DFT results

| crystal | space group | case | theory | remark | result |
|---|---|---|---|---|---|
| AuZn2Ga | P4/mmm | - | DFT (r2SCAN) | - | lattice constant a 3.511 Å; lattice constant c 5.178 Å; density 10.34 g/cm³; mean distance to the nearest neighbour 2.587 Å |
| Ni2PtSi4 | R-3m | under 3 GPa | r2SCAN+rVV10 | - | calculated band gap 0.00 eV |
| Ba2CdO6Zn3 | C2 | - | r2SCAN+D3(BJ)-ATM | - | mean electronic relative permittivity 4.477; long-wavelength refractive index (mean over directions) 2.116 |
| Mg2PdIn | P4/mmm | - | DFT-LDA | - | lowest optical phonon at the zone centre (negative if imaginary) 73.81 cm⁻¹ |
| C2Sc2Ta | C2/c | - | DFT (r2SCAN) | - | density of states within about 0.2 eV of the Fermi level 0.357 states/eV per atom |
| BaCuFeO5Y | P4mm | +2% uniaxial deformation along [001], cell otherwise fixed | DFT (r2SCAN) | not the ground state | density of states within about 0.2 eV of the Fermi level 0.109 states/eV per atom; spin polarisation near the Fermi level 33.89 %; largest spin moment on one atom 3.798 μB; energy relative to the unstrained cell 1.564 meV/atom; uniaxial stress, positive in tension 1.872 GPa |
| YSi2 | P6/mmm | +3.6% uniaxial strain along [1-100] | DFT (PBEsol) | without LO-TO splitting | top optical phonon 445 cm⁻¹ |
| BaCuIrNi | R3m | ε_biax = +1.6% in the (0001) plane | HISS | - | calculated band gap 0.00 eV |
| ScGa4AlP6 | P3m1 | - | GFN1-xTB (tight binding) | - | volume 22.0 Å³ per atom |
| Ag2InS4Sc | I-4 | +3.6% [001]/[100] shear strain | PET-MAD-S 1.6 (machine-learned potential) | - | energy relative to the unstrained cell 1.521 meV/atom; shear stress 0.525 GPa |
| Al4PtRh3 | Pmmm | - | PET-OMat-S (machine-learned potential) | - | shear modulus (Hill average) 81.15 GPa; Young's modulus (Hill average) 212.7 GPa; Poisson's ratio (Hill average) 0.310; longitudinal speed of sound in a polycrystal 5.670 km/s; transverse speed of sound in a polycrystal 2.974 km/s; elastic Debye temperature 412.5 K |
| CdHg2Zn2Te5 | R3m | - | MGGAC | - | mean electron mass 0.12 electron masses |